Computed values

PBEsol on rescaled r2SCAN geometries predicts that (100) cleavage through a layer of substitutional Zr on Ti sites in cubic titanium nitride in Fm-3m (Zr sheet, 2.79 per nm² or 1 per 4 primitive cells of the plane, charge-balanced cell, separation between atomic planes 2.12 Å apart, outermost atoms Ti and N on either side) (remark: not checked against measurements) has a segregation energy per Zr atom from the bulk to the relaxed fracture surface (negative for an embrittler) of -0.49 eV, a relative change in relaxed W_sep vs. the pure crystal of -7.5 % and a relaxed cleavage energy (sum over both faces) of 2.75 J m⁻².